Calculated properties

## Ba4As2Te in I-42d
r2SCAN+rVV10 results
heat of formation: -1.6 eV per atom

## MgNiO3 in R-3
r2SCAN+U results
heat of formation: -1.7 eV per atom

## LaZr4Ru3Sn in P4/nmm
r2SCAN results
heat of formation: -0.7 eV per atom

## GaSnSbO6 in P42nm
HSE06 results
calculated smallest direct band-gap energy Eg,dir: 3.03 eV